Calculated properties

Calculations on an O vacancy with added F near the interface of amorphous SiO2 on amorphous InGaZnO4 (5.6 Å into the amorphous SiO2 from interface 1) with r²SCAN (remark: one site in one model; not checked against measurements) yield a binding energy (positive if bound) relative to interstitial F 3.8 Å into the amorphous SiO2, Fermi level at mid-gap of amorphous InGaZnO4 of 3.20 eV and a fluorine binding energy with respect to interstitial F 3.8 Å into amorphous SiO2 (positive = bound), Fermi level at the conduction-band minimum of amorphous InGaZnO4 of 3.20 eV.